Computed values

According to DFT-r2SCAN, the tantalum chromium iron carbide Ta6Cr3Fe3C2 (Imm2) has a magnetic moment per atom of 0.4 μB per atom. According to r²SCAN+U, NaMn(CO3)2 (P-1) has a magnetic moment per atom of 0.0 μB per atom. According to r²SCAN+rVV10, EuBrCl (Pnma) has a magnetic moment per atom of 2.3 μB per atom. According to r²SCAN+rVV10, the rubidium calcium neptunium bromide RbCaNpBr6 (P-31c) has a magnetic moment per atom of 0.4 μB per atom. According to DFT-r2SCAN, FeRu intermetallic (P4/mmm) has a magnetic moment per atom of 0.0 μB per atom. At the r²SCAN+U level, SrFe(AsO4)2 (C2/m) shows a magnetic moment per atom of 0.0 μB per atom. According to DFT-r2SCAN, the chromium iron boride CrFeB (Ima2) has a magnetic moment per atom of 0.0 μB per atom. According to DFT-r2SCAN, MgMoNi14 intermetallic (P4/mmm) has a magnetic moment per atom of 0.4 μB per atom. At the DFT-r2SCAN level, the sodium copper chromium sulfide Na2Cu2CrS4 (Cm) shows a magnetic moment per atom of 0.3 μB per atom. At the DFT-r2SCAN level, the magnesium manganese sulfide MgMn2S4 (P2/m) shows a magnetic moment per atom of 0.0 μB per atom. At the DFT-r2SCAN level, the iron cobalt aluminum silicide Fe4Co8AlSi3 (R-3m) shows a magnetic moment per atom of 1.4 μB per atom. At the r²SCAN+U+rVV10 level, CuFeI2Br2 (P1) shows a magnetic moment per atom of 0.0 μB per atom.